DFT results

short-circuited HfN(111)/Zn<sub>0.67</sub>Mg<sub>0.33</sub>O(0001)/HfN(111) capacitor with a wurtzite film and Hf-terminated electrodes, 8 cation planes thick, ordered alloy with zigzag chains of the rarer cation, rock-salt HfN strained to fit the film, single domain, at the interface that the polarization points toward / r2SCAN+rVV10 (remark: not checked against measurements; an interface reacted) / areal density of contacts from the film's Mg to the electrode's Hf: 11.0 per nm² / shortest length of contacts from the film's Mg to the electrode's Hf: 3.72 Å / mean length of contacts from the film's Mg to the electrode's Hf: 3.72 Å